{"formula": "super-Cmcm InSb", "case": "Mn dopant on an In site (site 2 of 2), substituted fraction x = 1/12", "xc": "DFT (PBEsol)", "unit cell dimension a [Å]": 5.989, "cell length b [Å]": 6.151, "unit-cell edge length c [Å]": 17.33, "average nearest-neighbor distance at the 8-coordinate dopant site [Å]": 3.065, "relative variation of the volume per atom [%]": -2.366}
{"formula": "In4Al3N7", "sg": "Imm2", "xc": "DFT (r2SCAN)", "calculated electronic band gap [eV]": 1.1}